Zr2HfBa3O9 (P-3m1), sheared by +3.38% between the [0001] and [11-20] axes / r2SCAN / calculated band gap Eg: 3.73 eV
Pd2Nb3 (I4/mmm), (001) plane strained biaxially by +3% / AM05 / calculated band gap Eg: 0.00 eV
AgAuIn2 (Fm-3m) / HSEsol / calculated band gap Eg: 0.00 eV
zinc germanium nitride (R-3m) / r2SCAN / calculated band gap Eg: 1.29 eV; vs expt.: ZnGeN2 (Pna21): band gap 3.2 eV
Al4BP5 (I-4m2) / EV93 / calculated band gap Eg: 1.36 eV
vanadium diselenide (P6_3mc), lattice parameters set to VS2 values / rVV10 / calculated band gap Eg: 0.00 eV
ordered YSe0.75S0.25 (Pm-3m) / HSE06 / calculated band gap Eg: 0.00 eV
AgYSSe (Cmm2) / evGW0@PBEsol / calculated band gap Eg: 1.82 eV
Cd3STe2 (Imm2), -3% biaxial strain in the (001) plane, other dimensions held / DD-RSH-CAM / calculated band gap Eg: 1.76 eV
CuTlS (P4/nmm) / MS2 (remark: doubtful: the gap is so narrow that the bands may be crossed or inverted) / calculated band gap Eg: 0.12 eV
YMg5 (P4/mmm) / HSE06 / calculated band gap Eg: 0.00 eV
ZnBeGe2As4 (I-4), uniaxial [110] strain of +1%, laterally clamped / HSE06 / calculated band gap Eg: 1.22 eV